Simulation summary

At the r²SCAN with HSE06 band edges level, F substituting for O in ZnSb2O6 in P42/mnm, no. 136 (8j site at (0.3, 0.3, 0.33), most favorable growth conditions for the defect) shows a formation energy at the VBM for charge state +1 of -2.04 eV and a formation energy at the VBM for charge state 0 of 0.70 eV.
At the r2SCAN level, the (101) surface of EuRu2Si2 in I4/mmm, no. 139 (outermost layer Eu, subsurface Ru and, on the other side, outermost layer Ru, subsurface Si) shows a surface energy averaged over both terminations of 2.13 J/m2 and an average tensile surface stress (τ_11 + τ_22)/2 of 1.6 N/m.